DFT results

Crystal  Space group  System  Theory  Remark  Maximum zone-center phonon frequency (no LO-TO splitting) [cm^-1]
NbWN2I2  Cm  -  DFT (LDA)  without LO-TO splitting  521
MgPbSSe  R3m  -  PET-OMat-S (machine-learned potential)  without LO-TO splitting  227
MgSiAs₂  P3m1  -  DFT-PBEsol  without LO-TO splitting  423
Cd₂HgSeTe₂  P3m1  -  Stillinger-Weber (force field)  without LO-TO splitting  236
SnGeSiN₄  P2₁/m  -  r2SCAN+D3(BJ)  without LO-TO splitting  993
CoCu  P6̄m2  -  DFT-PBEsol  without LO-TO splitting  286
TiTaGeSi₃  C2  -  PET-OMAD-S (machine-learned potential)  without LO-TO splitting  395
FeCu  P4/mmm  -  MACE-MPA-0 (machine-learned potential)  without LO-TO splitting  247
Ag2CuSn  P21/m  -  PET-OMAD-S (machine-learned potential)  without LO-TO splitting  182
Hg₅SSe₄  R3m  -  PET-MAD-S 1.6 (machine-learned potential)  without LO-TO splitting  239
SrCu₂N₂  P2/m  -  DFT-r2SCAN  without LO-TO splitting  692
InAlNSb  P3m1  -  PET-OMAD-S (machine-learned potential)  without LO-TO splitting  656
MgCdZn₂O₄  Cm  -  MACE-MPA-0 (machine-learned potential)  without LO-TO splitting  508
Sb₆Se₂Te₇  C2/m  -  PET-OMat-S+D3(BJ) (machine-learned potential)  without LO-TO splitting  167
Ta₂Nb₂C₃  R3m  -  MACE-MPA-0 (machine-learned potential)  without LO-TO splitting  680
FeNi₃ZnAl₃  P4mm  -  DFT-PBE  without LO-TO splitting  369
InGaNAs  P3m1  -  MACE-MPA-0 (machine-learned potential)  without LO-TO splitting  430
C  Fmmm  two-dimensional (2D) nanosheet, 2-layer  rVV10  without LO-TO splitting  1554
V₂CrFe  P4/mmm  -  DFT-PBEsol  without LO-TO splitting  362
Sr₂ZrSnO₆  I4/m  -  DFT-PBE  without LO-TO splitting  751
HgZnSeTe  R3m  -  PET-MAD-S 1.6 (machine-learned potential)  without LO-TO splitting  207
Pd₂GeSi  P2₁/m  -  MACE-MPA-0 (machine-learned potential)  without LO-TO splitting  300
ZrSnS₂Se₂  P2/m  -  PBE+D3(BJ)  without LO-TO splitting  302
NiZnInSb  P3m1  -  SevenNet-0 (machine-learned potential)  without LO-TO splitting  243